With HSE06 (partly with r2SCAN force constants) + T-matrix and Boltzmann transport, we obtain for interstitial Li in zinc-blende GaAs (space group F-43m) (charge +1, no free-carrier scattering, 1e20 defects/cm³) (remark: the same calculation in r2SCAN missed its lab check on dopants that give free carriers; the defect's scattering is probably a little low) a κL (300 K, massless defect, IFC perturbation only) of 38.8 W/(m·K).